BaPtAl2 [R3m], (11-20) surface, 4.4 Å film by r²SCAN → surface energy 0.92 J/m²